{"formula": "TaRh2Ru", "sg": "P4/mmm", "xc": "DFT (PBEsol)", "θD from the mean sound velocity [K]": 464.8}
{"formula": "FeZn3Te4", "sg": "No. 111", "xc": "r2SCAN meta-GGA", "θD from the mean sound velocity [K]": 216.1}
{"formula": "Ru2ZrN", "sg": "Cmmm", "xc": "DFT (PBEsol)", "θD from the mean sound velocity [K]": 427.4}
{"formula": "ZrTa", "sg": "No. 129", "xc": "SOGGA", "θD from the mean sound velocity [K]": 258.5}
{"formula": "Li2MgCl2Br2", "sg": "Cmmm", "xc": "HSE06 hybrid DFT", "θD from the mean sound velocity [K]": 237.0}
{"formula": "Zn4TeS3", "sg": "P63mc", "xc": "PET-OMat-S (machine-learned potential)", "θD from the mean sound velocity [K]": 293.4}
{"formula": "V4CrMo3", "sg": "No. 69", "xc": "DFT (PBEsol)", "θD from the mean sound velocity [K]": 430.0}
{"formula": "In4NP2As", "sg": "No. 160", "xc": "DFT (PBEsol)", "θD from the mean sound velocity [K]": 265.0}
{"formula": "MoGeSi", "sg": "I4mm", "xc": "HSE06 hybrid DFT", "θD from the mean sound velocity [K]": 655.7}
{"formula": "ordered CuTe0.5S0.5", "sg": "No. 36", "xc": "DFT (PBEsol)", "θD from the mean sound velocity [K]": 194.8}
{"formula": "ScInAlN3", "sg": "No. 164", "xc": "DFT (PBEsol)", "θD from the mean sound velocity [K]": 718.4}
{"formula": "NaAuSnSe2", "sg": "P2/c", "xc": "DFT (PBEsol)", "θD from the mean sound velocity [K]": 148.3}
{"formula": "Li2PbSSe2", "sg": "No. 36", "xc": "DFT (PBEsol)", "θD from the mean sound velocity [K]": 160.1}
{"formula": "TiPdNiAu", "sg": "No. 119", "xc": "DFT (PBEsol)", "θD from the mean sound velocity [K]": 350.0}
{"formula": "ordered As2Te2Se0.5S0.5", "sg": "No. 10", "xc": "DFT-LDA", "θD from the mean sound velocity [K]": 232.1}
{"formula": "LaRhSi2", "sg": "No. 166", "xc": "DFT (PBEsol)", "θD from the mean sound velocity [K]": 340.1}
{"formula": "hcp K", "sg": "No. 194", "xc": "r2SCAN meta-GGA", "θD from the mean sound velocity [K]": 95.14, "lab value": "K (phase not stated): Debye temperature 91 K (limit as T approaches 0 K)"}
{"formula": "Sr4P3N", "sg": "No. 8", "xc": "PET-OMAD-S (machine-learned potential)", "θD from the mean sound velocity [K]": 218.7}
{"formula": "CdPb3S3Se", "sg": "No. 160", "xc": "DFT (PBEsol)", "θD from the mean sound velocity [K]": 208.5}
{"formula": "Ba4AsBiO", "sg": "I4mm", "xc": "HISS", "θD from the mean sound velocity [K]": 192.8}
{"formula": "TaIrRhAl", "sg": "No. 119", "xc": "DFT (PBEsol)", "θD from the mean sound velocity [K]": 346.7}
{"formula": "Ag2ZnSiS4", "sg": "I-42m", "xc": "DFT (PBEsol)", "θD from the mean sound velocity [K]": 276.4}
{"formula": "Ca2SnTe3", "sg": "No. 164", "xc": "DFT (PBEsol)", "θD from the mean sound velocity [K]": 230.6}
{"formula": "CuAuAg4", "sg": "No. 12", "xc": "DFT (PBEsol)", "θD from the mean sound velocity [K]": 219.3}
{"formula": "La2Pb2SO3Cl2", "sg": "No. 6", "xc": "SevenNet-0+D3(BJ) (machine-learned potential)", "θD from the mean sound velocity [K]": 192.7}
{"formula": "ordered Sr0.5Ca0.5Cu", "sg": "No. 225", "xc": "DFT (PBEsol)", "θD from the mean sound velocity [K]": 237.8}
{"formula": "ZrAlC2", "sg": "No. 123", "xc": "r2SCAN meta-GGA", "θD from the mean sound velocity [K]": 676.7}
{"formula": "K3Ag2AuF6", "sg": "C2/m", "xc": "HISS+SOC", "θD from the mean sound velocity [K]": 131.5}
{"formula": "La2Ag2Al", "sg": "No. 71", "xc": "DFT (PBEsol)", "θD from the mean sound velocity [K]": 175.0}
{"formula": "KHSe", "sg": "No. 160", "xc": "r2SCAN meta-GGA", "θD from the mean sound velocity [K]": 172.4}
{"formula": "ordered NaMg0.5Zn0.5As", "sg": "No. 115", "xc": "HSE06 hybrid DFT", "θD from the mean sound velocity [K]": 288.7}
{"formula": "YInS2", "sg": "No. 166", "xc": "optB88-vdW", "θD from the mean sound velocity [K]": 277.4}